Ag2InBS4 in I-4; WC; hole mass (harmonic mean over directions): 0.748 m_e
Ag2HfSO6 in R3; DFT-PBEsol; hole mass (harmonic mean over directions): 1.584 m_e; median energy of the optical transitions: 6.986 eV
CuMgSe2 in Cmc21; DFT-PBEsol; density of states within about 0.2 eV of the Fermi level: 0.370 states/eV per atom
AgAl7 in Fm-3m; DFT-PBEsol; volume: 16.2 Å³ per atom
Sc2Pd2Ge3 in Cmcm; r2SCAN+rVV10; density of states within about 0.4 eV of the Fermi level: 0.438 states/eV per atom
CH7B3O in P-1; MS-B86bl (remark: doubtful: it includes the strain energy of another functional's geometry); formation energy: -0.10 eV per atom
YScIn2N4 in R3m; r2SCAN+rVV10 (remark: doubtful: it includes the strain energy of another functional's geometry); formation energy: -1.09 eV per atom
CrPt4Ni3 in I4/mmm, under uniaxial strain of -3.6% in the [001] direction; DFT-PBEsol; volume: 12.8 Å³ per atom
Cs2MgSnSe4 in I-42m; PET-MAD-S 1.6 (machine-learned potential); bulk modulus: 21 GPa
Y3Cu2Pd2Ga4 in Cm; DFT-r2SCAN; lattice constant a: 15.72 Å; lattice constant b: 4.146 Å; lattice constant c: 6.878 Å; density: 7.259 g/cm³; mean distance to the nearest neighbour: 2.658 Å; β of the conventional cell: 115.3 °
Ti5In3 in P63/mcm; DFT-PBEsol; formation energy: -0.11 eV per atom
Fe5Co2Ni in I4/mmm, -1% isotropic strain within the (001) plane; PBEsol+DMFT; largest lasting moment of a d shell in the paramagnet: 2.320 μB; largest instantaneous moment of a d shell: 2.625 μB
B1 HgS; DFT-PBEsol; density: 9.540 g/cm³; mean distance to the nearest neighbour: 2.726 Å; lattice constant a: 5.451 Å; mean distance from the S site to its 6 nearest neighbours: 2.726 Å; vs lab value: HgS (cinnabar, P3121): density 8.1 g/cm³
PbBeZn2Te4 in P3m1; DFT-HSE06; theoretical smallest direct gap: 1.805 eV; hole mass (harmonic mean over directions): 0.357 m_e
Y3Fe2B2N3 in I4/mmm, spins ferromagnetic; DFT-r2SCAN; magnetic moment: 0.30 μB per atom
Ba4SbTe2I in Fmmm; DFT-PBEsol (remark: doubtful: it relaxed to a cell whose proportions differ from the given one's by over 8%); theoretical band gap: 0.48 eV